First-principles data

Task: estimate the r2SCAN+rVV10 shifted to the HSE06 gap result for SrAuScTe3 (No. 62).
Answer: refractive index along the a axis at 589 nm 3.91, b-axis refractive index at 589 nm 3.82 and RI at 589 nm (along c) 4.29